According to HSE06, Mg4Pd2GaAl (space group P-6, hexagonal) (remark: doubtful: it includes the strain energy of another functional's geometry) has a total energy with respect to the P-6m2-ordered phase of -1.545 meV per atom.
According to HSE06, MnCdAl2 (space group I4/mmm, tetragonal) (fixed MnGaAl2 cell) has a net magnetic moment μ of 0.9 μB per atom.
At the PET-OMat-S (machine-learned potential) level, Ta2RuN3 (space group P-6, hexagonal) (remark: without LO-TO splitting) shows a highest phonon wavenumber at q = 0 (without LO–TO splitting) of 716 cm-1.
According to PBEsol, Mg2AlTaO6 (space group R3, rhombohedral) has an elastic Debye temperature θ_D of 661.6 K.
According to PET-OMAD-S (machine-learned potential), Hf5VC6 (space group C2/m, monoclinic) has a minimum optical phonon frequency ω_min at the Γ point (imaginary modes negative) of 134.9 cm-1.
According to rigid-ion Morse (force field), Ba4Sn3O10 (space group I4/mmm, tetragonal) has a compression modulus of 126 GPa.
At the PET-OMat-S (machine-learned potential) level, LiBSe2 (space group I-42d) shows a compression modulus of 53 GPa.
According to PBEsol, Cd4Be3S6Se (space group R3m, rhombohedral) has a ΔH_f of -0.6 eV atom⁻¹.